DFT results

K2AgRhH6 [P-3m1] by HISS → bulk modulus 22 GPa
Cs4 Cu1 K1 O2 Te1 [P4/mmm] by PBEsol (remark: without LO-TO splitting) → top zone-centre optical mode 605 1/cm